DFT results

## Ga2BiSb [P-4m2], P-4m2 order with 33% unlike pairs
DFT-PBEsol results
energy relative to the P-4m2 order with 17% unlike pairs: 0.644 meV/atom